Calculated properties

* the reaction CH2NH2* → CHNH2* + H* on Si-terminated IrSi(011) (axes b < a < c): rev-vdW-DF2 (remark: this method missed its lab check) ETS − EIS, with the adsorbed reactant as initial state 0.78 eV
* AlH2(N(CH3)3)* → AlH2* + N(CH3)3* on the Ir(111) surface: optB88-vdW//rev-vdW-DF2 (remark: the same calculation in rev-vdW-DF2 missed its lab check) ETS − EIS, with the adsorbed reactant as initial state 1.46 eV
* the reaction Al(N(CH3)2)(CH3)2* → Al(CH3)2* + N(CH3)2* on Mo(321): optB88-vdW//rev-vdW-DF2 (remark: the same calculation in rev-vdW-DF2 missed its lab check) ETS − EIS, with the adsorbed reactant as initial state 0.12 eV, ETS relative to the gas-phase reactant -2.85 eV
* CH2CHCHC_ads → CHCHCHC_ads + H_ads on aluminum-terminated theta-phase CuAl2(001): rev-vdW-DF2 (remark: this method missed its lab check) ETS − EIS, with the adsorbed reactant as initial state 1.37 eV
* elementary step SiH2Cl2* → SiHCl2* + H* on the Si-terminated (111) surface of CoSi2 at a preadsorbed Si coverage of 16.1 nm⁻², surface cell area 1.12 nm²: rev-vdW-DF2 (remark: this method missed its lab check on clean surfaces' barriers) ETS − EIS, with the adsorbed reactant as initial state 0.61 eV, reverse activation barrier from the separately adsorbed products 1.43 eV, ETS relative to the gas-phase reactant 0.28 eV
* SiH2I2* dissociation to SiH2I* and I* on C54-phase TiSi2(131) with mixed Si/Ti termination (indexed with a < b < c): rev-vdW-DF2 (remark: this method missed its lab check; an adsorbate has partly split; it probably has a faster way to split) ETS − EIS, with the adsorbed reactant as initial state 0.08 eV
* reaction Ru(EtCp)2* → Ru(EtCp)* + (EtCp)* on Ru(0001) precovered with 10.1 H per nm², surface cell area 1.59 nm²: rev-vdW-DF2 (remark: this method missed its lab check on clean surfaces' barriers; the search may have missed a lower arrangement of the layer; DFT didn't follow the whole path) ETS − EIS, with the adsorbed reactant as initial state 1.49 eV
* decomposition of the HF adsorbate to F and H adatoms on silicon-terminated NbSi2(10-12): r²SCAN+rVV10//rev-vdW-DF2 (remark: the same calculation in rev-vdW-DF2 missed its lab check) ETS − EIS, with the adsorbed reactant as initial state 0.16 eV, ETS relative to the gas-phase reactant -0.08 eV
* reaction SiHCl2* → SiCl2* + H* on Si-terminated ZrSi2(021) (axes c < a < b): r²SCAN+rVV10//rev-vdW-DF2 (remark: the same calculation in rev-vdW-DF2 missed its lab check; the barrier may be too low, as DFT didn't follow the whole path) ETS − EIS, with the adsorbed reactant as initial state 0.49 eV
* H-transfer step from adsorbed CH2 to the Rh(211) surface, CH2* → CH* + H*: RPBE//rev-vdW-DF2 ETS − EIS, with the adsorbed reactant as initial state 0.34 eV
* the reaction CCC* → C2* + C* on Ni/Si-terminated NiSi(111): rev-vdW-DF2 (remark: this method missed its lab check; a much lower path may exist) ETS − EIS, with the adsorbed reactant as initial state 2.10 eV
* the reaction AlHI* → AlH* + I* on Cu(111): RPBE//rev-vdW-DF2 (remark: an adsorbate has partly split) ETS − EIS, with the adsorbed reactant as initial state 0.03 eV
* reaction HCl* → Cl* + H* on Mo/N-terminated β-Mo2N(001): optB88-vdW//rev-vdW-DF2 (remark: the same calculation in rev-vdW-DF2 missed its lab check) ETS − EIS, with the adsorbed reactant as initial state 0.08 eV, ETS relative to the gas-phase reactant -0.39 eV
* MoOCl4* → MoCl4* + O* on Si-terminated tetragonal MoSi2(112) with 12.1 O/nm² preadsorbed, surface cell area 1.24 nm²: r²SCAN+rVV10//rev-vdW-DF2 (remark: the same calculation in rev-vdW-DF2 missed its lab check on clean surfaces' barriers; the surface itself rearranges; an adsorbed state may be short-lived; it may split as it lands; the layer has a lower arrangement that the search missed; the barrier may be too high, as the path starts above the reactants' lowest state; may include a further rebuilding of the surface) ETS − EIS, with the adsorbed reactant as initial state 2.53 eV
* reaction AlH3(N(CH3)3)* → AlH2(N(CH3)3)* + H* on Al-terminated RuAl(100) precovered with 1.9 tmm per nm², 1.07 nm² cell, tmm: trimethylenemethane: RPBE//rev-vdW-DF2 ETS − EIS, with the adsorbed reactant as initial state 1.09 eV, ETS relative to the gas-phase reactant 0.04 eV, change in transition-state energy from the clean surface, with both energies relative to the gas 0.47 eV
* the reaction CHCHCO* → CCHCO* + H* on Ni(111): optB88-vdW//rev-vdW-DF2 (remark: the same calculation in rev-vdW-DF2 missed its lab check) ETS − EIS, with the adsorbed reactant as initial state 0.73 eV